First-principles data

We ran GGA-PBEsol on TaNbSe5 (space group Pmm2) and found that its hole mass (harmonic mean over directions) is 1.218 m_e. When ordered Sn0.25Si0.75O2 (space group P2/m) (+0.8% equibiaxial strain in (001)) is calculated with GGA-PBE, the hole mass (harmonic mean over directions) is 1.349 m_e. We ran GGA-PBEsol on ordered Sn0.2Si0.8C (space group R3m) (-0.75% equibiaxial strain in (10-10)) and found that its hole mass (harmonic mean over directions) is 0.613 m_e, its energy relative to the unstrained cell is 2.011 meV/atom and its mean in-plane stress, positive in tension is -3.724 GPa. When ordered CdS0.5Se0.5 (space group P3m1) (-0.5% equibiaxial strain in (0001)) is calculated with GGA-PBEsol, the hole mass (harmonic mean over directions) is 0.216 m_e, the energy relative to the unstrained cell is 0.393 meV/atom and the mean in-plane stress, positive in tension is -0.450 GPa. We ran GGA-PBE on Li3PS2Se2 (space group Fmm2) (uniaxial strain ∥ [001]: -1.5%) and found that its hole mass (harmonic mean over directions) is 1.332 m_e, its energy relative to the unstrained cell is 0.129 meV/atom and its uniaxial stress, positive in tension is -0.108 GPa. We ran r2SCAN+rVV10 on PbZr3O4Cl6 (space group Fm-3m) (at 12 GPa) (remark: doubtful) and found that its hole mass (harmonic mean over directions) is 1.806 m_e. When cubic PbTiO3 (space group Pm-3m) is calculated with BLYP, the hole mass (harmonic mean over directions) is 0.444 m_e. We ran GGA-PBE on wurtzite magnesium telluride and found that its hole mass (harmonic mean over directions) is 0.457 m_e. When ordered GaP0.5As0.5 (space group Cm) (-1% equibiaxial strain in (100)) is calculated with r²SCAN, the hole mass (harmonic mean over directions) is 0.202 m_e, the energy relative to the unstrained cell is 2.603 meV/atom and the mean in-plane stress, positive in tension is -1.839 GPa. We ran r²SCAN on Li8HfO6 (space group R-3) (+2.4% equibiaxial strain in (0001)) and found that its hole mass (harmonic mean over directions) is 1.303 m_e. We ran GGA-PBEsol on MgZnO2 (space group Cm) (-2% biaxial strain in the (001) plane) (remark: doubtful) and found that its hole mass (harmonic mean over directions) is 0.916 m_e. When Zn2Sc2S5 (space group P-3m1) is calculated with GGA-PBEsol, the hole mass (harmonic mean over directions) is 1.006 m_e.